With LDA, we obtain for InPd6Sb (P-6m2) a volume of 15.4 Å^3/atom.
Calculations on the ScRbTe2(11-20) surface (R-3m) (10.6-Å-thick slab) with HISS yield an ionization potential of 4.72 eV.